DFT results

r2SCAN meta-GGA predicts that Ra2ScPaO6 [Fm-3m, cubic] has an O 2p orbital occupancy per atom of 4.9 and an oxygen 2p band centre (filled states only, valence band top at zero) of -1.60 eV.

r2SCAN meta-GGA gives Na2HgO2 [I4/mmm, tetragonal] a bulk-to-shear modulus ratio of 2.06, a longitudinal acoustic velocity of 3.72 km s⁻¹, a v_t of 2.02 km s⁻¹, an average speed of sound of 2.25 km s⁻¹, a characteristic Debye temperature Θ of 270 K and a theoretical minimum κ_L of 0.70 W/(m K).

r2SCAN meta-GGA predicts that colusite Cu13Ge3MoS16 has a modulus of rigidity of 35.8 GPa, a tensile modulus of 94.0 GPa, a transverse contraction ratio of 0.31, a volumetric mass density of 4.68 g/cm³, a bulk modulus of elasticity of 84.3 GPa and an elastic anisotropy (universal index) of 0.62.

r²SCAN+rVV10 gives Ba2MnP2 [Ibam] an enthalpy of formation of -1.16 eV per atom.

r²SCAN+U predicts that InPuVCl6 [P-31c, trigonal] has a d_NN(V–Cl) of 2.51 Å, a d_NN(Pu–Cl) of 2.74 Å and a d_NN(In–Cl) of 3.18 Å.

r2SCAN meta-GGA predicts that CaAg2Zn2 [I4/mmm, tetragonal] has a Ca 3d partial density of states at the Fermi level per eV per Ca atom of 0.62, an Ag 4d partial density of states at the Fermi level per eV per Ag atom of 0.040 and a Zn 3d partial density of states at the Fermi level per eV per Zn atom of 0.005.

r2SCAN meta-GGA gives ScHf2N3 [P-3m1, trigonal] a Sc 3d partial density of states at the Fermi level per eV per Sc atom of 0.35, a Hf 5d partial density of states at the Fermi level per eV per Hf atom of 0.41 and a N 2p partial density of states at the Fermi level per eV per N atom of 0.080.

r2SCAN meta-GGA predicts that PdAgAu4 [C2/m, monoclinic] (remark: elastically unstable) has a volumetric mass density of 16.2 g/cm³.